Simulation summary

Task: estimate the PBE0-D3(BJ)//ωB97X-D3(BJ) result for the gas-phase dissociative ionization e⁻ + Sb(OMe)3 → Sb(OMe)2 + OCH3⁺ (rearranged) + 2 e⁻ (remark: not checked against measurements).
Answer: thermochemical threshold energy at 0 K 10.41 eV

Q: What does CCSD(T)//ωB97X-D3(BJ) give for the gas-phase electron-impact dissociative ionization e + CoH(CO) → Co(CO)⁺ + H + 2e (remark: not checked against measurements)?
A: The thermochemical threshold energy at 0 K is 9.90 eV.

Task: estimate the ωB97M-V//ωB97X-D3(BJ) result for the gas-phase dissociative electron attachment e⁻ + n-C3F7I → CF2ICF2 + CF3⁻ (parent molecule: heptafluoro-1-iodopropane) (remark: not checked against measurements).
Answer: thermochemical threshold energy at 0 K 2.08 eV

Task: estimate the B2GP-PLYP-D3(BJ)//ωB97X-D3(BJ) result for the gas-phase ion-pair formation e⁻ + InMe(OSiMe3) → In(OSiMe3)⁺ + CH3⁻ + e⁻ (remark: not checked against measurements).
Answer: thermochemical threshold energy at 0 K 8.95 eV

Q: What does r2SCAN-D4//ωB97X-D3(BJ) give for the gas-phase dissociative ionization e⁻ + AlH2(NMe3) → AlH2⁺ + NMe3 + 2 e⁻ (remark: not checked against measurements)?
A: The thermochemical threshold energy at 0 K is 8.51 eV.

Q: What does B2GP-PLYP-D3(BJ)//ωB97X-D3(BJ) give for the gas-phase dissociative ionization e⁻ + TiCp(NH2)3 → TiCp(NH2)2 + NH2⁺ + 2 e⁻ (remark: not checked against measurements)?
A: The thermochemical threshold energy at 0 K is 14.40 eV.

Q: What does B2GP-PLYP-D3(BJ)//ωB97X-D3(BJ) give for the gas-phase dissociative electron attachment e⁻ + Ir(MeCp)2 → Ir(MeCp) + MeCp⁻ (remark: not checked against measurements)?
A: The thermochemical threshold energy at 0 K is 3.32 eV.

Task: estimate the PBE0-D3(BJ)//ωB97X-D3(BJ) result for the gas-phase dissociative electron attachment e⁻ + ZnCl(iPr-amd) → Zn(iPr-amd) + Cl⁻ (iPr-amd: N,N'-diisopropylacetamidinato) (remark: not checked against measurements).
Answer: thermochemical threshold energy at 0 K 1.14 eV